Simulation summary

Formula  Space group  System  Theory  Remark  Result
IrPd5  P-6m2  -  BEEF-vdW  -  DOS near EF (about ±0.4 eV) 1.762 states/eV per atom
UNi2P2  I4/mmm  (100) surface, 7.4 Å film  GGA-PBEsol  -  WF 3.88 eV
Fe₂VC  Pna2₁  -  r2SCAN+rVV10  doubtful  formation energy -0.08 eV per atom
FeInCu₂Se₄  I-42m  Ag substituting for Cu (AgCu), sublattice concentration 1/8  GGA-PBEsol  -  DOS near EF (about ±0.4 eV) 0.502 states/eV per atom; spin polarization near EF -14.96 %; net spin magnetic moment per cell 16 Bohr magnetons; largest local magnetic moment (spin contribution) 3.125 Bohr magnetons
Sb₅Se₅S₂  C2/m  -  PET-OMat-S (machine-learned potential)  -  formation energy -0.19 eV per atom
CuNi₄Co₃  P4mm  Pt substituting for Ni (PtNi) (next to 4 Cu and 8 Ni), 25% Pt substitution  GGA-PBEsol  -  DOS near EF (about ±0.4 eV) 1.192 states/eV per atom; spin polarization near EF -56.54 %; net spin magnetic moment per cell 6.925 Bohr magnetons; largest local magnetic moment (spin contribution) 1.736 Bohr magnetons
InScY₂N₄  Cmmm  neutral N vacancy defect (VN) (next to 1 In, 1 Sc and 4 Y), 32-atom simulation cell, with respect to the elemental phases  PET-OMat-S+D3(BJ) (machine-learned potential)  -  ΔEf 2.94 eV
Al₂Ga₄Ca₃  C2/m  -  GGA-PBEsol  -  DOS near EF (about ±0.4 eV) 0.403 states/eV per atom
Au₇K₄Ge₂  R-3m  Ga substituting for Ge (GaGe), sublattice concentration 1/4  r²SCAN  -  energy of substitution -0.05 eV
(110) AlPt₂Mg surface  P4/mmm  d_slab = 4.1 Å  r²SCAN  -  WF 4.44 eV
CaNi4B  P6/mmm  Al substituting for B, 1 in 6  HSE  doubtful: it includes the strain energy of another functional's geometry  energy of substitution 1.05 eV
AuAgK₂S₂  C2/m  -  r2SCAN+D4  -  V/N 26.2 Å3/atom